NiLaCa2Sr (P4/mmm), (100) plane strained biaxially by -0.75%; MS1; volume: 36.6 Å³ per atom
Pt10RhIr (C2/m), (001) plane strained biaxially by +1.5%; HSE06; volume: 15.0 Å³ per atom
Al2TiSi2 (P-3m1); r2SCAN; volume: 16.9 Å³ per atom
Y3MgO (Pm-3m); MACE-MPA-0 (machine-learned potential); volume: 22.8 Å³ per atom